First-principles data

RaSeF in C2/m / r²SCAN+rVV10 / EFG tensor eigenvalue V_zz for Ra: 15.6 ×10²¹ V/m² / EFG asymmetry parameter η at the Ra site: 0.58 / EFG tensor eigenvalue V_zz for Se: 61.4 ×10²¹ V/m² / EFG asymmetry parameter η at the Se site: 0.09 / EFG tensor eigenvalue V_zz for F: -0.53 ×10²¹ V/m² / EFG asymmetry parameter η at the F site: 0.27
orthorhombic Al₂PuSi₂ in Imma / r²SCAN / EFG tensor eigenvalue V_zz for Si: -2.02 ×10²¹ V/m² / EFG asymmetry parameter η at the Si site: 0.09
orthorhombic GeNb₄Te₄ in Pbam / r²SCAN+rVV10 / EFG tensor eigenvalue V_zz for Ge: 9.66 ×10²¹ V/m² / EFG asymmetry parameter η at the Ge site: 0.07 / magnitude of the Ge quadrupole coupling constant: 45.8 MHz / highest NQR transition frequency for Ge: 7.63 MHz
Zr6RuSi2 in P-62m / r²SCAN / EFG tensor eigenvalue V_zz for Ru: 13.0 ×10²¹ V/m² / EFG asymmetry parameter η at the Ru site: 0.00 / magnitude of the Ru quadrupole coupling constant: 145 MHz / highest NQR transition frequency for Ru: 43.4 MHz / EFG tensor eigenvalue V_zz for Si: 2.41 ×10²¹ V/m² / EFG asymmetry parameter η at the Si site: 0.00
orthorhombic IrLaSr₂ in Amm2 / r²SCAN+rVV10 / EFG tensor eigenvalue V_zz for La: 10.1 ×10²¹ V/m² / EFG asymmetry parameter η at the La site: 0.31 / magnitude of the La quadrupole coupling constant: 50.3 MHz / highest NQR transition frequency for La: 10.7 MHz
orthorhombic Ru₃ScB₄ in Cmcm / r²SCAN / EFG tensor eigenvalue V_zz for Sc: 2.85 ×10²¹ V/m² / EFG asymmetry parameter η at the Sc site: 0.52 / magnitude of the Sc quadrupole coupling constant: 15.2 MHz / highest NQR transition frequency for Sc: 3.16 MHz
chalcopyrite zinc tin diarsenide in I-42d / r²SCAN+rVV10 / EFG tensor eigenvalue V_zz for As: -16.1 ×10²¹ V/m² / EFG asymmetry parameter η at the As site: 0.60 / magnitude of the As quadrupole coupling constant: 121 MHz / highest NQR transition frequency for As: 64.1 MHz
BaAc2I8 in C2/m / r²SCAN+rVV10 / EFG tensor eigenvalue V_zz for Ba: 10.2 ×10²¹ V/m² / EFG asymmetry parameter η at the Ba site: 0.44 / magnitude of the Ba quadrupole coupling constant: 58.3 MHz / highest NQR transition frequency for Ba: 30.1 MHz / EFG tensor eigenvalue V_zz for Ac: -9.13 ×10²¹ V/m² / EFG asymmetry parameter η at the Ac site: 0.92
monoclinic PMN in Cm / r²SCAN / EFG tensor eigenvalue V_zz for Mg: -1.08 ×10²¹ V/m² / EFG asymmetry parameter η at the Mg site: 0.29 / magnitude of the Mg quadrupole coupling constant: 5.20 MHz / highest NQR transition frequency for Mg: 1.54 MHz / EFG tensor eigenvalue V_zz for Nb: 9.56 ×10²¹ V/m² / EFG asymmetry parameter η at the Nb site: 0.21
tetragonal ZnSr₂O₂BrCl in I4mm / r²SCAN / EFG tensor eigenvalue V_zz for Zn: 14.5 ×10²¹ V/m² / EFG asymmetry parameter η at the Zn site: 0.00 / magnitude of the Zn quadrupole coupling constant: 42.9 MHz / highest NQR transition frequency for Zn: 12.9 MHz / EFG tensor eigenvalue V_zz for O: 5.81 ×10²¹ V/m² / EFG asymmetry parameter η at the O site: 0.49
NbNiSe5 in Cmcm / r²SCAN+rVV10 / EFG tensor eigenvalue V_zz for Ni: -0.78 ×10²¹ V/m² / EFG asymmetry parameter η at the Ni site: 0.89 / magnitude of the Ni quadrupole coupling constant: 3.04 MHz / highest NQR transition frequency for Ni: 1.70 MHz / EFG tensor eigenvalue V_zz for Nb: -2.55 ×10²¹ V/m² / EFG asymmetry parameter η at the Nb site: 0.32
triclinic RaV₂P₄O₁₄ in P-1 / r²SCAN+U / EFG tensor eigenvalue V_zz for Ra: 32.7 ×10²¹ V/m² / EFG asymmetry parameter η at the Ra site: 0.65 / EFG tensor eigenvalue V_zz for V: -8.33 ×10²¹ V/m² / EFG asymmetry parameter η at the V site: 0.21 / magnitude of the V quadrupole coupling constant: 10.5 MHz / highest NQR transition frequency for V: 2.23 MHz